Computed values

[PBEsol on r2SCAN geometries] W(110)–amorphous Al2O3–W(110) junction with O added at an areal density of 6.2 nm⁻², W on Al's site (2.4 Å into the amorphous Al2O3 from the electrode's outer plane; nearest its centre are W at 0.0 Å, O at 1.9 Å and O at 1.9 Å) in a stack (remark: atoms' shifts narrowly missed their lab check; one small model of the interface; the stack has a lower, rebuilt form; includes a wider rearrangement of the stack): defect-induced W 4f BE shift in the initial-state approximation (one atom, 2.9 Å from the defect center) = -0.19 eV, defect-induced W 4f BE shift in the initial-state approximation (one atom, 3.0 Å from the defect center) = 0.32 eV, defect-induced O 1s BE shift in the initial-state approximation (one atom, 3.2 Å from the defect center) = 0.09 eV, defect-induced ΔE_B(Al 2p) (initial state, one atom 3.3 Å from the defect center, lower of 2 distinct values there) = -0.49 eV, defect-induced chemical shift of the aluminum 2p binding energy (initial state, one atom, higher-valued of 2 environments at 3.3 Å from the defect centre) = -0.23 eV, defect-induced ΔE_B(Al 2p) (initial state, one atom 3.4 Å from the defect center, lower of 2 distinct values there) = -0.63 eV
[transition-state theory with Eckart tunneling on ωB97M-V//ωB97X-D3(BJ)] homogeneous gas-phase protolytic reaction between ReF6 and H2O2 producing Re(OOH)F5 and HF (remark: this method missed its lab check on rates; strong spin-orbit coupling is left out): log10 k_HPL at 100 °C (k in cm³/molecule/s) = -22.7, log10 k_HPL at 200 °C (k in cm³/molecule/s) = -20.9, log10 k_HPL at 300 °C (k in cm³/molecule/s) = -19.7, log10 k_HPL at 400 °C (k in cm³/molecule/s) = -18.8
[RPBE] diffusion of the pair of substitutional W and a vacancy on Si sites in bulk MnP-type NiSi (remark: not checked against measurements): migration activation energy = 1.16 eV
[DD-r2SCAN] antiferrodistortive SrTiO3, Ag-for-Ti substitution, overall spin moment 1 μB when the defect charge is 0, 2 μB when it is -1 (remark: one charge is never the lowest (negative U); depends on the cell's size; may include a distortion of the host itself; such values missed their lab check): Franck–Condon relaxation energy in charge state 0 after a vertical transition from charge state -1 = 0.98 eV, Huang–Rhys S of the final charge state 0 after a vertical transition at the geometry of charge state -1 = 21, 1D effective phonon energy ħΩ, charge 0, 0/-1 CCD = 39 meV, Franck–Condon relaxation energy in charge state -1 after a vertical transition from charge state 0 = 1.14 eV, Huang–Rhys S of the final charge state -1 after a vertical transition at the geometry of charge state 0 = 23, 1D effective phonon energy ħΩ, charge -1, 0/-1 CCD = 43 meV
[optB88-vdW//rev-vdW-DF2] reaction Rh(cod)Cp(g) + 5/4 CH3OH(g) → Rh(s) + 13/8 cod(g) + 5/4 HCHO(g), cod: 1,5-cyclooctadiene (remark: this method missed its lab check, putting depositions too far uphill): ΔE_rxn (electronic) = 0.67 eV, reaction free energy at 200 °C with each gas at 1 bar = 0.07 eV, reaction free energy at 300 °C with each gas at 1 bar = -0.04 eV, reaction free energy at 400 °C with each gas at 1 bar = -0.15 eV
[ωB97X-D3(BJ)] gaseous AsMe2(NiPr2)⁺, doublet, cation of: (diisopropylamino)dimethylarsine (remark: the ion is at best metastable): As Hirshfeld charge = 0.41 e, Hirshfeld group charge of each methyl ligand = 0.09 e, ligand charge (Hirshfeld), diisopropylamido = 0.43 e, unpaired spin population on arsenic from Hirshfeld analysis = 0.29, Hirshfeld fragment spin population per methyl ligand = 0.06, Hirshfeld spin population on the N(iPr)2 ligand = 0.59
[r2SCAN-D4/SMD//B3LYP-D4] aqueous-phase oxidation of the Si-Si bond of SiH3-SiH3 (Si cluster model) by HO2⁻, 2 addl. explicit H2O, 1 M etchant, alt. path (not lowest found), stepwise oxidation (remark: this method missed its lab check): Gibbs free energy barrier at 25 °C (largest rise from the reactants or any preceding minimum) = 28.6 kJ/mol
[r²SCAN] amorphous InGaZnO_x (In/Ga/Zn molar ratio 3/2/1), O atom (bonded to 2 In and 2 Ga; 3.32 Å from the defect) at an O vacancy holding one H (charge +1; as H on metal; the missing O was bonded to 1 In, 1 Ga and 1 Zn; nearest metals Ga at 1.8 Å, In at 2.1 Å, Zn at 2.3 Å, Ga at 3.1 Å and In at 3.7 Å) (remark: not checked against measurements; a learned potential made the glass; without the cell's charged background, about 0.2 eV higher per unit of positive charge; with the core hole its sign may differ): initial-state O 1s core-level shift (CLS) from the mean O binding energy in the defect-free film = 0.61 eV, initial-state oxygen 1s core-electron binding energy minus that of the same atom without the defect = 0.29 eV
[transition-state theory on rev-vdW-DF2 with r2SCAN+rVV10's prefactor] single Mg atom adsorbed on Ru(0001) with a monolayer of H in the fcc hollow sites (remark: the same calculation in r2SCAN+rVV10 missed its lab check on barriers): single-path hopping rate in the most favorable direction at 25 °C = 180000 s⁻¹, single-path hopping rate in the most favorable direction at 100 °C = 6.3e+06 s⁻¹, single-path hopping rate in the most favorable direction at 250 °C = 3.6e+08 s⁻¹, single-path hopping rate in the most favorable direction at 400 °C = 3.4e+09 s⁻¹
[HSE06] zinc-blende GaAs in F-43m, As–vacancy complex (As_Ga–V_Ga), charge -2, spin 1/2, about Cs symmetry, nucleus: As with 3 Ga at 2.46 Å and 1 As at 2.58 Å, with the most spin (remark: the isotropic part lacks core polarization; in a test radical the isotropic part was over 25% off the all-electron value): ⁷⁵As A-tensor principal value closest to zero = 223 MHz, intermediate-magnitude principal value of the ⁷⁵As hyperfine tensor = 225 MHz, largest-magnitude principal value of the ⁷⁵As hyperfine tensor = 405 MHz
[PBEsol on r2SCAN geometries] Si2 W1 in I4/mmm, solute Rh atoms, chemical-potential range limited by precipitation of the pure elements or by vacancies forming spontaneously, without other compounds as competing phases (remark: not checked against measurements; may not be converged with the cell's size; this route is in doubt): equilibrium interstitial diffusion activation energy Q in the W-rich limit, measured from its lowest-energy site = 6.49 eV, equilibrium interstitial diffusion activation energy Q in the Si-rich limit, measured from its lowest-energy site = 7.83 eV
[HSE06] an O vacancy with added H near the interface of amorphous Al2O3 on ZnO(11-20), 0.5 Å into the amorphous Al2O3 from interface 1 (remark: one site in one model; a lower structure may be missing; the passivant doesn't stay bonded at the defect; its depth differs with its charge; not checked against measurements): H binding energy E_b (free-atom reference, E_F at the ZnO VBM, positive = bound) = 4.77 eV, energy released on binding a free H atom with the Fermi level in the middle of the ZnO band gap = 3.50 eV, E_bind(H) (isolated-atom reference, exothermic positive, E_F = E_CBM of ZnO) = 2.24 eV